Calculated properties

## initially bare Ru(10-10), after adsorbing 2.2 O per nm², reaction 1/2 O2(g) → O(surface), 0.92 nm² cell
r²SCAN+rVV10 results
remark: this method missed its lab check; r2SCAN+rVV10's magnetism here may be an artefact
mean reaction energy (from zero up to this coverage): -2.92 eV
mean reaction energy (from 1.1 per nm² up to this coverage): -2.97 eV

## Cu(100) slab, initially bare, with O surface coverage of 11.8 atoms per square nanometre, reaction O(g) → O(surface), A = 1.01 nm² per surface cell
rev-vdW-DF2//r²SCAN+rVV10 results
remark: r2SCAN+rVV10 missed its lab check; a rebuilt layer, which a real surface needn't reach
mean reaction energy (from zero up to this coverage): -4.63 eV